{"formula": "the reaction CH3NH* → CH3N* + H* on Ru(10-15)", "xc": "harmonic transition-state theory on rev-vdW-DF2", "remark": "this method missed its lab check on barriers", "log10 of the forward rate constant in s⁻¹ (200 °C)": 5.4, "log10 of the forward rate constant in s⁻¹ (300 °C)": 6.8, "log10 of the forward rate constant in s⁻¹ (400 °C)": 7.8, "log10 of the backward rate constant in s⁻¹ (300 °C, per site at unit coverages)": 3.5}
{"formula": "reaction Al(Me-amd)Cl2* → AlCl2* + Me-amd* on Al-terminated θ-CuAl2(001)", "case": "Me-amd: N,N'-dimethylacetamidinate", "xc": "harmonic transition-state theory on rev-vdW-DF2", "remark": "this method missed its lab check on barriers", "log10 of the forward rate constant in s⁻¹ (200 °C)": 8.3, "log10 of the forward rate constant in s⁻¹ (300 °C)": 9.3, "log10 of the forward rate constant in s⁻¹ (400 °C)": 10.1, "log10 of the backward rate constant in s⁻¹ (300 °C, per site at unit coverages)": 9.3, "log10 of the reaction probability per collision from the gas (300 °C)": 0.0}
{"formula": "CH₃N(CH₂)CH₃* → N(CH₃)₂* + CH₂* on Al-terminated γ-TiAl(110)", "xc": "harmonic transition-state theory on optB88-vdW//rev-vdW-DF2", "remark": "the same calculation in rev-vdW-DF2 missed its lab check on barriers", "log10 of the forward rate constant in s⁻¹ (200 °C)": 5.7, "log10 of the forward rate constant in s⁻¹ (300 °C)": 7.1, "log10 of the forward rate constant in s⁻¹ (400 °C)": 8.1, "log10 of the backward rate constant in s⁻¹ (300 °C, per site at unit coverages)": -0.7}
{"formula": "the reaction SiCl2OCH(CH2N(CH3)2)(CH3)* → SiClOCH(CH2N(CH3)2)(CH3)* + Cl* on Ni-terminated δ-Ni2Si(100) (axes b < a < c)", "xc": "harmonic transition-state theory on RPBE//rev-vdW-DF2", "log10 of the forward rate constant in s⁻¹ (200 °C)": 10.0, "log10 of the forward rate constant in s⁻¹ (300 °C)": 10.5, "log10 of the forward rate constant in s⁻¹ (400 °C)": 10.8, "log10 of the backward rate constant in s⁻¹ (300 °C, per site at unit coverages)": 8.5}
{"formula": "CH₃C(CH₃)NCH(a) → CH₃C(CH₂)NCH(a) + H(a) on the Si-terminated (111) face of CoSi₂", "xc": "harmonic transition-state theory on rev-vdW-DF2", "remark": "this method missed its lab check on barriers", "log10 of the forward rate constant in s⁻¹ (200 °C)": 3.7, "log10 of the forward rate constant in s⁻¹ (300 °C)": 5.2, "log10 of the forward rate constant in s⁻¹ (400 °C)": 6.3, "log10 of the backward rate constant in s⁻¹ (300 °C, per site at unit coverages)": 7.7}
{"formula": "dissociation of adsorbed cyclo[C(CH₂CH₃)(O)CHCHCHCH] into adsorbed EtCp and adsorbed O on the Co(0001) surface", "xc": "harmonic transition-state theory on rev-vdW-DF2", "remark": "this method missed its lab check on barriers", "log10 of the forward rate constant in s⁻¹ (200 °C)": 9.7, "log10 of the forward rate constant in s⁻¹ (300 °C)": 10.4, "log10 of the forward rate constant in s⁻¹ (400 °C)": 10.8, "log10 of the backward rate constant in s⁻¹ (300 °C, per site at unit coverages)": 0.3}
{"formula": "Al(CH₃)Cl* → Al(CH₃)* + Cl* on Al/Ni-terminated NiAl(110)", "xc": "harmonic transition-state theory on RPBE//rev-vdW-DF2", "remark": "no saddle was found on the path", "log10 of the forward rate constant in s⁻¹ (200 °C)": 8.0, "log10 of the forward rate constant in s⁻¹ (300 °C)": 9.0, "log10 of the forward rate constant in s⁻¹ (400 °C)": 9.7}
{"formula": "elementary step *SiH → *H + *Si on W(110)", "xc": "harmonic transition-state theory on r2SCAN+rVV10//rev-vdW-DF2", "remark": "the same calculation in rev-vdW-DF2 missed its lab check on barriers; the saddle is mainly another motion than the bond's breaking", "log10 of the forward rate constant in s⁻¹ (200 °C)": 9.7, "log10 of the forward rate constant in s⁻¹ (300 °C)": 10.3, "log10 of the forward rate constant in s⁻¹ (400 °C)": 10.7, "log10 of the backward rate constant in s⁻¹ (300 °C, per site at unit coverages)": 6.7}
{"formula": "the reaction CH3C* → CH2C* + H* on Si-terminated tetragonal MoSi2(112)", "xc": "harmonic transition-state theory on rev-vdW-DF2", "remark": "this method missed its lab check on barriers", "log10 of the forward rate constant in s⁻¹ (200 °C)": 0.8, "log10 of the forward rate constant in s⁻¹ (300 °C)": 2.9, "log10 of the forward rate constant in s⁻¹ (400 °C)": 4.4}
{"formula": "the reaction B2* → 2 B* on Al/Sc-terminated Al3Sc(111)", "xc": "harmonic transition-state theory on optB88-vdW//rev-vdW-DF2", "remark": "the same calculation in rev-vdW-DF2 missed its lab check on barriers; the surface itself rearranges; an adsorbed atom has sunk below the surface; the saddle has no imaginary mode on a rigid slab", "log10 of the forward rate constant in s⁻¹ (200 °C)": -15.0, "log10 of the forward rate constant in s⁻¹ (300 °C)": -10.0, "log10 of the forward rate constant in s⁻¹ (400 °C)": -6.6, "log10 of the backward rate constant in s⁻¹ (300 °C, per site at unit coverages)": -3.1}
{"formula": "RhCl₂* → RhCl* + Cl* on Al/Rh-terminated RhAl(110)", "xc": "harmonic transition-state theory on RPBE//rev-vdW-DF2", "log10 of the forward rate constant in s⁻¹ (200 °C)": 9.6, "log10 of the forward rate constant in s⁻¹ (300 °C)": 10.2, "log10 of the forward rate constant in s⁻¹ (400 °C)": 10.6, "log10 of the backward rate constant in s⁻¹ (300 °C, per site at unit coverages)": 11.4}
{"formula": "NH₃(ads) → NH₂(ads) + H(ads) on the Ni(111) surface", "xc": "harmonic transition-state theory on r2SCAN+rVV10//rev-vdW-DF2", "remark": "the same calculation in rev-vdW-DF2 missed its lab check on barriers", "log10 of the forward rate constant in s⁻¹ (200 °C)": 0.3, "log10 of the forward rate constant in s⁻¹ (300 °C)": 2.4, "log10 of the forward rate constant in s⁻¹ (400 °C)": 3.9, "log10 of the backward rate constant in s⁻¹ (300 °C, per site at unit coverages)": 1.9, "log10 of the reaction probability per collision from the gas (300 °C)": -4.4}